First-principles data

## single Mo adatom on a single pseudomorphic layer of Pd on Cu(111)
r2SCAN+rVV10 results
remark: this method missed its lab check on metal adatoms; a lower site may have been missed; functionals disagree on its spin; the added element's arrangement is assumed; one such structure, met by chance
Ead from the free atom, after surface incorporation or rearrangement: -4.712 eV